Simulation summary

According to r2SCAN meta-GGA, Ru2ZrY [P4/mmm, No. 123] has a field gradient Vzz (Y) of 2.74 ×10²¹ V/m², a field gradient's asymmetry (Y) of 0.00, a field gradient Vzz (Zr) of -2.33 ×10²¹ V/m², a field gradient's asymmetry (Zr) of 0.00, a quadrupole coupling size (Zr) of 9.93 MHz and a highest NQR line (Zr) of 2.98 MHz.

At the r2SCAN meta-GGA level, GaY3N [Cmcm, No. 63] shows a field gradient Vzz (Ga) of 8.30 ×10²¹ V/m², a field gradient's asymmetry (Ga) of 0.33, a quadrupole coupling size (Ga) of 34.3 MHz, a highest NQR line (Ga) of 17.5 MHz, a field gradient Vzz (N) of 0.24 ×10²¹ V/m² and a field gradient's asymmetry (N) of 0.92.

According to r2SCAN meta-GGA, PbCsBrF2 [Cmcm, No. 63] has a field gradient Vzz (Cs) of -5.76 ×10²¹ V/m², a field gradient's asymmetry (Cs) of 0.29, a quadrupole coupling size (Cs) of 0.477 MHz, a highest NQR line (Cs) of 0.101 MHz, a field gradient Vzz (Pb) of 14.3 ×10²¹ V/m² and a field gradient's asymmetry (Pb) of 0.57.

At the r2SCAN meta-GGA level, Zn2Rh7Y3 [R-3m, No. 166] shows a field gradient Vzz (Zn) of -7.57 ×10²¹ V/m², a field gradient's asymmetry (Zn) of 0.00, a quadrupole coupling size (Zn) of 22.3 MHz and a highest NQR line (Zn) of 6.70 MHz.